Calculated properties

When the Si<sub>Y</sub> defect in cubic yttrium sesquioxide (charge +2, spin 1/2, on the Y site with 6 O at a mean 2.28 Å, about C1 symmetry, nucleus: Y with 6 O at 2.19 to 2.43 Å, 2.31 Å from the atom with the most spin) is calculated with PBEsol on HSE06 geometries (remark: the isotropic part lacks core polarization), the isotropic HFCC of ⁸⁹Y is 3.59 MHz and the A<sub>dip</sub>(⁸⁹Y) (A∥ = A<sub>iso</sub> + 2A_dip) is 0.12 MHz.